DFT results

With MACE-MPA-0+D3(BJ) (machine-learned potential), we obtain for Na2PtS2 (Immm) a volume of 19 Å³/atom.
Calculations on In4GaN5 (Immm) with DFT-PBEsol yield a volume of 12 Å³/atom.